First-principles data

[transition-state theory on rev-vdW-DF2//r²SCAN+rVV10] pristine Cu(111), reaction Ru(tmm)(CO)3 → Ru(CO)3* + tmm* (Ru(tmm)(CO)3 = tricarbonyl(trimethylenemethane)ruthenium) at a full inhibitor layer of p-toluidine (bound by toluidine → C7H8N* + ½ H2; 4.0 per nm²), supercell area 1.48 nm², p_gas = 10 Pa (remark: not checked against measurements; a surface atom is drawn up, over an unknown barrier; from a constrained structure, not a true saddle; its electronic state is in doubt; with estimated vibrations): log10(k/s⁻¹) from the adsorbed state at 250 °C = -22.8
[transition-state theory on rev-vdW-DF2//r²SCAN+rVV10] bare Ru(0001), reaction [C5H6O2]H* + HfCpCl3 → [C5H6O2]Hf(C5H5)Cl2* + HCl (HfCpCl3 = trichloro(cyclopentadienyl)hafnium) at a full inhibitor layer of acetylacetone (enol) (bound by Hacac → C5H7O2* + ½ H2; 2.5 per nm²), 1.57 nm² cell, gas at 10 Pa (remark: not checked against measurements; from a constrained structure, not a true saddle; the products lie above the transition state; with estimated vibrations): lg(r_net / s⁻¹) per site, competing pathways excluded, T = 350 °C = -2.6
[transition-state theory on HSE06-D3(BJ)//r²SCAN+rVV10] HfO2(-111) (monoclinic, chlorinated, terminal Cl 2.3/nm², bridging Cl 6.9/nm²), reaction Cl* + MoO2Cl2 → MoO2Cl3* (bound by one of its O in the place of that Cl), supercell area 1.31 nm², p_gas = 10 Pa (remark: r2SCAN+rVV10 missed its lab check on sticking probabilities; includes the strain of a crowded layer; the product can fall back, so it assumes a further step that takes 1 s): lg(r_net / s⁻¹) per site, competing pathways excluded, T = 150 °C = -7.2, lg(r_net / s⁻¹) per site, competing pathways excluded, T = 250 °C = -8.4, lg(r_net / s⁻¹) per site, competing pathways excluded, T = 350 °C = -9.2, lg(r_net / s⁻¹) per site, competing pathways excluded, T = 450 °C = -9.7
[transition-state theory on r²SCAN+rVV10] pristine Mo(110), reaction CoCp2 → C10H9Co* + H* (by C-H scission; CoCp2 = bis(cyclopentadienyl)cobalt), supercell area 1.12 nm², p_gas = 10 Pa (remark: this method missed its lab check on sticking probabilities; crowded by its periodic images; the adsorbed molecule has a nearly broken bond): lg(r_net / s⁻¹) per site, competing pathways excluded, T = 150 °C = 4.3, lg(r_net / s⁻¹) per site, competing pathways excluded, T = 250 °C = 4.2, lg(r_net / s⁻¹) per site, competing pathways excluded, T = 350 °C = 4.2, lg(r_net / s⁻¹) per site, competing pathways excluded, T = 450 °C = 4.2